Simulation summary

r2SCAN+rVV10 gives C₇H₁₄N₄OS [P-1] a magnitude of the S quadrupole coupling constant of 34.6 MHz and a maximum sulfur nuclear quadrupole resonance (NQR) frequency of 18.7 MHz. r2SCAN+U gives FeNiO₆Te [P4₂nm] a Ni 3d electron count per atom (filled states) of 8.1, a centre of gravity of the occupied Ni 3d states with respect to the top of the valence band of -3.15 eV, a Fe 3d electron count per atom (filled states) of 5.6, a centre of gravity of the occupied Fe 3d states with respect to the top of the valence band of -5.97 eV, a Te 5s electron count per atom (filled states) of 0.7 and a centre of gravity of the occupied Te 5s states with respect to the top of the valence band of -10.19 eV. r²SCAN predicts that RbGd(SeO4)2 [C2/m] has an average Bader volume of Rb of 28.0 Å³, an average Bader volume of Gd of 15.0 Å³, an average Bader volume of Se of 8.6 Å³ and an average Bader volume of O of 18.7 Å³. HSE06 predicts that Ca3MgO4 [Cmmm] has a calculated band gap Eg of 5.61 eV.